Simulation summary

1. SrNi5Si3 (No. 63): r²SCAN average atomic basin volume of strontium from Bader analysis 17.3 Å³, average atomic basin volume of nickel from Bader analysis 13.3 Å³, average atomic basin volume of silicon from Bader analysis 14.1 Å³
2. CaLa11 (P6/mmm): r²SCAN elastic stiffness constant C11 45.9 GPa, elastic stiffness constant C12 16.9 GPa, elastic stiffness constant C13 9.3 GPa, elastic stiffness constant C33 51.8 GPa, elastic stiffness constant C44 13.0 GPa
3. Au4In (No. 74): r²SCAN average interband contribution to Im(ε) in the 800–2500 nm range 40
4. Sm6NiBr10 (No. 2): r²SCAN+rVV10 shifted to the HSE06 gap (remark: 4f levels left out) calculated absorption threshold measured from the band-gap energy 0.09 eV, photon energy at which the direct absorption coefficient reaches 10 μm⁻¹ 0.97 eV, α_dir(589 nm) 1.8 per μm, ideal PCE at 0.5 μm absorber thickness (direct transitions only) 19.0 %